Computed values

With DFT (r2SCAN), we obtain for the (001) surface plane of AuPd8Fe2 (space group C2/m) (11.8 Å film) a surface energy σ of 1.89 J/m².

With DFT (r2SCAN), we obtain for the (11-20) surface plane of In2PtIrMg4 (space group P-6m2) (6.9 Å film) a surface energy σ of 1.08 J/m².